Simulation summary

With LDA (VWN), we obtain for Te$_{4}$TiZr in P-3m1 a density of states N(E) averaged over approximately E$_{F}$ ± 0.2 eV of 0.420 states/eV per atom.
With PET-OMat-S (machine-learned potential), we obtain for AlO$_{4}$ScZn in R3m (under biaxial strain of +0.75% in the (0001) plane) a volume per atom of 11.2 Å3/atom.
Calculations on ScGa3O6 in Cm with HSEsol yield a calculated electronic band gap of 4.14 eV.
Calculations on AlFe$_{3}$O$_{6}$ in R3 with GGA-PBE yield a ΔE$_{f}$ of -1.67 eV per atom.